Computed values

ωB97M-V//r2SCAN+rVV10 gives the reaction AlCH3(g) + H* → AlH(CH3)* (insertion in a surface bond) at a surface Si atom at a step's edge on H-terminated 4H-SiC(0001̄) with bilayer steps (periodic surface cell, 2.62 nm²) (remark: not checked against measurements) an activation barrier relative to the adsorbed state of 1.51 eV, a transition state energy with respect to the isolated reactants of 1.06 eV and a backward reaction barrier of 2.10 eV.
PBE0-D3(BJ) on r2SCAN+rVV10 geometries gives the reaction Zr-O + H2O → Zr-OH + H-O of one molecule with one Zr-O bond in ZrSiO₄ glass (bond selected as typical, Zr–O distance 2.12 Å, first shell of 7 O for the attacked Zr and 3 Zr for the leaving O, Zr–O–Zr angles involving the bond 109°, 132°) (remark: barely checked against measurements; a learned potential made the glass; other bonds change too; probably about 0.2 eV too low, to judge by coupled cluster on molecules; the search is unsure in glasses with a metal; includes the molecule's move from another atom, where it may react more easily; the attacked bond doesn't fully break) an activation barrier ΔE‡ referenced to the molecule's most stable precursor state at the bond of 2.46 eV.
r2SCAN+rVV10 gives the ligand transfer F* + SiCl2(CH3)2 → Cl* + SiFCl(CH3)2, which hands Cl to a top Al atom (originally bonded to 5 F) on glassy AlF₃ (1.39 nm^2 surface supercell) (remark: this method missed its lab check on barriers; a higher saddle may lie on the way; one site of one small amorphous model; the barrier may be largely the molecule's release from another site) an activation barrier relative to the adsorbed state of 1.36 eV, a TS energy relative to separated reactants of 0.24 eV and a reverse activation energy from the adsorbed products of 0.80 eV.
RPBE//r2SCAN+rVV10 predicts that the reaction C2H5O* → C2H4O + H* at a full inhibitor layer of ethanol (bound by EtOH → C2H5O* + ½ H2; 5.7 per nm²) on bare Ru(0001) (1.57 nm² cell) (remark: r2SCAN+rVV10 missed its lab check on layers' densities and losses) has an activation barrier of 0.68 eV, a reaction energy to the adsorbed products of 0.16 eV, a reaction energy to the separated products of 0.04 eV and an energy cost of desorbing the volatile by-product of -0.11 eV.
r2SCAN+rVV10 gives the reaction C6H15OSi* + H* → C6H16OSi at a full inhibitor layer of butyl(dimethylamino)dimethylsilane (bound by SiMe2(nBu)(NMe2) + H* → SiC6H15* + C2H7N; 2.1 per nm²) on non-crystalline SiO₂ with 4.1 surface OH groups per square nanometer (simulation cell cross-section 1.45 nm²) (remark: this method missed its lab check on layers' densities and losses; a higher saddle may lie on the way; an unconfirmed saddle; one patch of a glass that a learned potential made; the saddle covers only part of the step; the slab has a lower form) an activation barrier of 2.04 eV.
RPBE//r2SCAN+rVV10 predicts that the reaction SiMe3(NMe2) → SiMe3* + NMe2* (dissociative adsorption) on bare GaN film surface, (101̄0) orientation (periodic surface cell, 0.99 nm²) (remark: r2SCAN+rVV10 missed its lab check on barriers) has an activation barrier relative to the adsorbed state of 0.67 eV, a transition state energy with respect to the isolated reactants of 0.59 eV and a backward reaction barrier of 0.73 eV.
HSE06-D3(BJ)//r2SCAN+rVV10 gives the reaction N-H* + Hf(OtBu)4 → N-Hf(OtBu)3* + tBuOH (Hf(OtBu)4 = tetrakis(tert-butoxo)hafnium) at a full inhibitor layer of acetylacetone (enol) (bound by Hacac + NH2* → C5H7O2* + NH3; 3.4 per nm²) on a-Si₃N₄ surface bearing 4.3 NH₂ groups and 4.3 NH groups per nm² (simulation cell cross-section 1.16 nm²) (remark: not checked against measurements; crowded by its periodic images; from a constrained structure, not a true saddle; its edge-sharing tetrahedra may be unusually reactive; one patch of a glass that a learned potential made; other bonds change too; the slab has a lower form) an activation energy from the adsorbed state of 8.56 eV.
rev-vdW-DF2//r2SCAN+rVV10 predicts that the reaction Br* + H* → HBr (ligand's removal by adsorbed hydrogen; following HBr → Br* + H*) on Mo(110) surface, no adsorbates or surface termination groups (periodic surface cell, 1.12 nm²) (remark: not checked against measurements; no saddle was found) has an activation energy of 3.06 eV.
RPBE//r2SCAN+rVV10 predicts that the reaction Ti(NMe2)4 → Ti(NMe2)3* + NMe2* (dissociative adsorption) on Cu(111) surface, no adsorbates or surface termination groups (periodic surface cell, 0.88 nm²) (remark: r2SCAN+rVV10 missed its lab check on barriers; crowded by its periodic images) has an activation barrier relative to the adsorbed state of 0.80 eV, a transition state energy with respect to the isolated reactants of 2.59 eV, a backward reaction barrier of 0.25 eV and an overall reaction barrier, maximum energy rise from any state to a subsequent state of 2.59 eV.
ωB97M-V//r2SCAN+rVV10 predicts that the reaction O-SnBr3* + H2O → O-SnBr2(OH)* + HBr (co-reactant's ligand exchange; following O-H* + SnBr4 → O-SnBr3* + HBr; the grafted Sn is bonded to two O of the surface) on non-crystalline InGaZnO₄ with 6.9 surface OH per nm² (periodic surface cell, 1.16 nm²) (remark: r2SCAN+rVV10 missed its lab check on barriers; a lower path may exist; one patch of a glass that a learned potential made; the barrier may be largely the molecule's release from another site; the saddle may be that of another motion) has an activation barrier relative to the adsorbed state of 1.65 eV, a transition state energy with respect to the isolated reactants of 0.64 eV, a reverse barrier from an intermediate of 0.28 eV and an overall barrier height, largest energy difference between any state and a later, higher one, counting desorption of 2.04 eV.
r2SCAN+rVV10 predicts that the reaction Hf(NEtMe)4 → HfC12H32N4(H)* (in which the surface's O-H bond parts, with what it took from the surface in brackets; Hf(NEtMe)4 = tetrakis(ethylmethylamido)hafnium) at a full inhibitor layer of bis(dimethylamino)dimethylsilane (bound by SiMe2(NMe2)2 + H* → SiC4H12N* + C2H7N; 1.7 per nm²), less one molecule per cell, on non-crystalline HfO₂ with 6.7 surface OH groups per square nanometer (simulation cell cross-section 1.19 nm²) (remark: not checked against measurements; crowded by its periodic images; one patch of a glass that a learned potential made) has an activation energy from the adsorbed state of 0.07 eV.
HSE06-D3(BJ)//r2SCAN+rVV10 with a CCSD(T) cluster correction predicts that the reaction CH3* + H* → CH4(g) (recombinative desorption) at two bonded surface atoms (Si-CH3 and Ge-H) on otherwise H-covered Si(110) (1.25 nm² cell) (remark: r2SCAN+rVV10 missed its lab check on barriers; a higher saddle may lie on the way) has an activation energy of 2.89 eV and a reverse activation energy from the adsorbed products of 1.49 eV.